HSE06 ΔSCF on r2SCAN+rVV10 geometries run on clean (001)-oriented monoclinic HfO2 surface, surface Hf atom (bonded to 4 O, and to O of the adsorbate; 0.8 Å below the adsorbate-free surface's top heavy atom) beside intact adsorbed MoO2Cl2, coverage 0.95 × 10¹⁴ cm⁻² (remark: its lab check passed, but had no case like this; the surface is metastable, as it has a lower form; partly dissociated, with a bond stretched by over 18%; at best metastable, as a reacted form is lower; a bond of the surface opens; less sure for a transition metal in a compound) finished: Hf 4f7/2 CLS relative to the substrate component = -0.12 eV
r2SCAN ΔSCF on r2SCAN+rVV10 geometries run on a-SiO2 with OH coverage of 4.1 nm⁻², Hf atom (bonded to 4 O, and to O of the surface) of intact adsorbed Hf(OMe)4, coverage 0.69 × 10¹⁴ cm⁻² (remark: not checked against measurements; one small patch, and a learned potential made the glass; the surface is metastable, as it has a lower form; less sure for a transition metal in a compound) finished: core-level Hf 4f7/2 binding-energy shift (relative to Hf bonded to 4 O in gaseous Hf(OMe)4) = 0.46 eV, initial-state part of the Hf 4f7/2 shift (relative to Hf bonded to 4 O in gaseous Hf(OMe)4) = 1.24 eV, final-state (screening) part of the Hf 4f7/2 shift (relative to Hf bonded to 4 O in gaseous Hf(OMe)4) = -0.78 eV
PBEsol ΔSCF on r2SCAN+rVV10 geometries run on Si(100)-(2×1) with two H atoms per dimer, one at each end, Hf atom (in Cl3Hf; bonded to 3 Cl, and to Si of the surface) of the adsorbed product of the step Si-H* + HfCl4 → Si-HfCl3* + HCl, coverage 0.85 × 10¹⁴ cm⁻² (remark: not checked against measurements; the product may have lower forms; less sure, as electrons probably drifted into a level that the hole pulls down; less sure for a transition metal in a compound) finished: Hf 4f7/2 CLS relative to Hf coordinated to 4 Cl in an isolated HfCl4 molecule = -2.58 eV